Simulation summary

The C_O defect in monoclinic ZrO2 (O site surrounded by 4 Zr atoms averaging 2.21 Å away, m_tot(q = 0) = 0 μB, m_tot(q = -1) = 1 μB, q = 0 not in its ground-state configuration) was studied in HSE06 (remark: one charge is never the lowest (negative U); a lower electronic state was found; one vibration describes it poorly; from an extrapolated curve; such values missed their lab check), where its Huang Rhys factor (charge -1, from the geometry of charge 0) equals 98.